{"compound": "TiIrAg2", "space_group": "P4/mmm, tetragonal", "method": "HSE12s", "density of states within about 0.2 eV of the Fermi energy [states/eV per atom]": 0.229, "spin polarisation of the electronic states near the Fermi level [%]": 45.60, "maximum local spin moment [μ_B]": 1.050}